| Formula | Space group | Case | Theory | Computed lowest direct band-gap energy E_dir [eV] | measured |
|---|---|---|---|---|---|
| triclinic diniobium pentoxide | P1̄ | pressurized to 16 GPa | LDA | 2.229 | Nb2O5 (orthorhombic, Pbam) at ambient pressure: band gap 3.5 eV |